Simulation summary

the Ir2 Ru1 W3(101) surface [P4/mmm] (5.4 Å film) was studied in vdW-DF-C09, where its E_vac − E_F equals 4.3 eV.

Within r2SCAN, a 2D sheet of Nb1 S8 Sn3 [P2/m] (2 layers) is found to have an E_vac − E_F of 5.8 eV.

Within PBEsol, the (10-10) surface of TaCrAlC [P63mc] (10.3 Å film) is found to have an E_vac − E_F of 4.2 eV.

A slab cut parallel to the (110) plane of Au2 Ni1 Zn1 (about 8 Å thick, with Pd for the outermost Au) was studied in HSE06, where its E_vac − E_F equals 4.7 eV.

Within LDA, a slab cut parallel to the (100) plane of La2 Mg1 P2 (about 12 Å thick (on the ordered crystal's own axes)) is found to have an E_vac − E_F of 3.2 eV.

Within r2SCAN, the Rh1 Ru1 Ti1 Zn1(110) surface [F-43m] (8.5 Å film) is found to have an E_vac − E_F of 4.5 eV.

the Al5 Ni1 Sc3(10-10) surface [P-62m] (11.6 Å film) was studied in HSE06, where its E_vac − E_F equals 3.8 eV.

Within HISS+SOC, a slab cut parallel to the (110) plane of Cd1 Lu1 (about 13 Å thick) is found to have an E_vac − E_F of 4.0 eV.